Computed values

GeP [C2/m, #12], two-dimensional structure, 2 layers thick
functional: PBE+D3(BJ)
m_h* (harmonic average over directions): 0.381 mₑ

Na2LiSc3N3Cl3 [Cm, #8]
functional: revPBE
remark: doubtful
m_h* (harmonic average over directions): 5.438 mₑ

La2YLuO6 [P3m1, #156]
functional: DFT-PBEsol
remark: doubtful
m_h* (harmonic average over directions): 1.193 mₑ

MgTiO3 [C2/m]
functional: DFT-PBE
m_h* (harmonic average over directions): 2.598 mₑ
polycrystalline shear modulus in the Voigt-Reuss-Hill approximation: 55.55 GPa
Young's modulus E in the Hill approximation: 143.1 GPa
Hill-averaged Poisson ratio: 0.288
polycrystalline P-wave velocity: 7.439 km/s
measured: MgTiO3 (ilmenite structure, R-3): longitudinal speed of sound 8.38 km/s (polycrystal)

AlInGaPSb2 [C222_1, #20]
functional: DFT (LDA)
remark: doubtful: the gap is so narrow that the bands may be inverted
m_h* (harmonic average over directions): 0.080 mₑ

ordered GeS0.5Se0.5 [P2_1/m, #11], two-dimensional structure, 3 layers thick
functional: DFT (LDA)
remark: doubtful
m_h* (harmonic average over directions): 0.700 mₑ

TiSi3O8 [P3m1, #156]
functional: DFT-PBEsol
m_h* (harmonic average over directions): 1.473 mₑ

MgZn2O3 [Cmc2_1, #36]
functional: PBEsol+U
m_h* (harmonic average over directions): 0.769 mₑ

beta-ZrNCl, two-dimensional structure, 2 layers thick
functional: PBE+D3(BJ)
m_h* (harmonic average over directions): 1.424 mₑ

Ge4NF4Cl [Cm, #8], two-dimensional structure, 1 monolayer
functional: rVV10
remark: doubtful
m_h* (harmonic average over directions): 2.073 mₑ

GeSeS [Cc, #9]
functional: DFT-PBEsol
remark: doubtful
m_h* (harmonic average over directions): 2.430 mₑ

ordered AlSe0.5S0.5 [P6_3mc, #186], two-dimensional structure, 1 monolayer
functional: PBE+D3
m_h* (harmonic average over directions): 2.490 mₑ

ordered Na0.75Li0.25BO2 [P1, #1]
functional: DFT-PBEsol
remark: doubtful
m_h* (harmonic average over directions): 2.730 mₑ

ordered W0.5Mo0.5O3 [Pm, #6]
functional: vdW-DF-C09
remark: doubtful
m_h* (harmonic average over directions): 1.721 mₑ

ordered Sn0.5Si0.5O2 [C2, #5]
functional: DFT-PBE
remark: doubtful
m_h* (harmonic average over directions): 3.130 mₑ

Mg3Cd2Be3S8 [Cmm2]
functional: DFT (r2SCAN)
remark: doubtful
m_h* (harmonic average over directions): 0.646 mₑ

MgZn4S2O3 [Cm]
functional: DFT (r2SCAN)
remark: doubtful
m_h* (harmonic average over directions): 0.727 mₑ

ordered LiBa0.5Sr0.5B3S6 [P1, #1]
functional: DFT (r2SCAN)
remark: doubtful
m_h* (harmonic average over directions): 1.797 mₑ

ordered GaP0.4As0.6 [Imm2, #44]
functional: DFT-PBEsol
m_h* (harmonic average over directions): 0.136 mₑ
polycrystalline shear modulus in the Voigt-Reuss-Hill approximation: 47.17 GPa
Young's modulus E in the Hill approximation: 117.0 GPa
Hill-averaged Poisson ratio: 0.241
calculated Vickers hardness (empirical relation): 7.123 GPa

In4Al2PAs5 [Cm, #8]
functional: DFT-PBEsol
m_h* (harmonic average over directions): 0.078 mₑ

PbAl2SnO6 [R3, #146]
functional: DFT (LDA)
m_h* (harmonic average over directions): 1.783 mₑ

MgCd2ZnSe4 [I-4]
functional: PBEsol+U
m_h* (harmonic average over directions): 0.273 mₑ

La4SeSO12 [C2]
functional: PBE+D3
remark: doubtful
m_h* (harmonic average over directions): 3.304 mₑ

WSSe [P-3m1], sheet, 1 layer
functional: PBE+D3(BJ)
m_h* (harmonic average over directions): 0.472 mₑ

ordered In0.4Ga0.4Al0.2As [R3m, #160]
functional: DFT (r2SCAN)
m_h* (harmonic average over directions): 0.112 mₑ

BiNbO4 [I4_1/amd, #141]
functional: LDA+U
m_h* (harmonic average over directions): 0.631 mₑ

TiGeN2O [Cc, #9]
functional: revPBE
m_h* (harmonic average over directions): 2.017 mₑ

ordered Ga0.5Al0.5Sb0.5P0.5 [Cm, #8]
functional: DFT-PBEsol
m_h* (harmonic average over directions): 0.162 mₑ
mixing energy relative to GaAlP2 and GaAlSb2 in the Cm structure: 60.17 meV atom⁻¹

GaAlS3 [C2/m]
functional: DFT-PBEsol
remark: doubtful
m_h* (harmonic average over directions): 0.887 mₑ

CdGeCl6, two-dimensional structure
functional: DFT-PBEsol
remark: doubtful
m_h* (harmonic average over directions): 2.414 mₑ

ordered ZnS0.4Se0.4Te0.2 [I-4m2, #119]
functional: DFT-PBE
remark: doubtful
m_h* (harmonic average over directions): 0.279 mₑ

Ga2Al2SiO8 [C2/m, #12]
functional: DFT-PBEsol
m_h* (harmonic average over directions): 3.304 mₑ
polycrystalline shear modulus in the Voigt-Reuss-Hill approximation: 100.3 GPa
Young's modulus E in the Hill approximation: 254.2 GPa
Hill-averaged Poisson ratio: 0.267
polycrystalline P-wave velocity: 8.384 km/s